DFT results

Sr2PdO3 [Immm, no. 71], -1% uniaxial deformation along [001]
functional: PET-OMat-S+D3(BJ) (machine-learned potential)
lowest optical-branch frequency at the BZ center (negative for an imaginary mode): -116.7 cm^-1

Li3LaBi2 [P-3m1, no. 164], (0001) in-plane biaxial strain of +2%, no out-of-plane cell relaxation
functional: PET-OMat-S (machine-learned potential)
lowest optical-branch frequency at the BZ center (negative for an imaginary mode): 57.34 cm^-1

trigonal Se [P3221], +2.4% biaxial strain in the (0001) plane, other dimensions held
functional: PBE+D3(BJ)
lowest optical-branch frequency at the BZ center (negative for an imaginary mode): 115.9 cm^-1

ordered CdS0.4Se0.4Te0.2 [I-4m2, no. 119], -4.5% uniaxial deformation along [001]
functional: PBEsol+D3
lowest optical-branch frequency at the BZ center (negative for an imaginary mode): 15.35 cm^-1

Hf2Zr2NbN5 [Cm]
functional: PET-OMat-S (machine-learned potential)
lowest optical-branch frequency at the BZ center (negative for an imaginary mode): 90.97 cm^-1

SnZnS2 [Pm, no. 6]
functional: DFT (LDA)
lowest optical-branch frequency at the BZ center (negative for an imaginary mode): 57.26 cm^-1

CuPt-ordered InP0.5As0.5, -0.5% uniaxial deformation along [0001]
functional: DFT-r2SCAN
lowest optical-branch frequency at the BZ center (negative for an imaginary mode): 48.89 cm^-1

ZrNi6Si6 [P6/mmm, no. 191]
functional: MACE-MPA-0 (machine-learned potential)
lowest optical-branch frequency at the BZ center (negative for an imaginary mode): -51.07 cm^-1

ordered Si0.5Ge0.4Sn0.1 [R3m, no. 160]
functional: PET-OMAD-S (machine-learned potential)
lowest optical-branch frequency at the BZ center (negative for an imaginary mode): 35.42 cm^-1

BiInSe3, nanosheet, under an in-plane biaxial strain of +1.5%
functional: MACE-MPA-0 (machine-learned potential)
lowest optical-branch frequency at the BZ center (negative for an imaginary mode): 10.93 cm^-1

LiAgB2Si2 [P-3m1, no. 164]
functional: PET-OMat-S (machine-learned potential)
lowest optical-branch frequency at the BZ center (negative for an imaginary mode): -66.86 cm^-1

ordered AlP0.5As0.5 [P3m1, no. 156], (0001) in-plane biaxial strain of +3%, no out-of-plane cell relaxation
functional: MACE-MPA-0 (machine-learned potential)
lowest optical-branch frequency at the BZ center (negative for an imaginary mode): 103.2 cm^-1

zinc-blende aluminum phosphide, -0.8% (001) biaxial strain
functional: DFT-PBE
lowest optical-branch frequency at the BZ center (negative for an imaginary mode): 431.1 cm^-1

SnSi2 [I-4m2, no. 119], -1.6% (110) biaxial strain
functional: DFT-r2SCAN
lowest optical-branch frequency at the BZ center (negative for an imaginary mode): 67.40 cm^-1

TiVO4 [I-4m2, no. 119]
functional: PET-OMat-S (machine-learned potential)
lowest optical-branch frequency at the BZ center (negative for an imaginary mode): 88.60 cm^-1

CuAu-type In0.5Ga0.5As
functional: vdW-DF-C09
lowest optical-branch frequency at the BZ center (negative for an imaginary mode): 60.36 cm^-1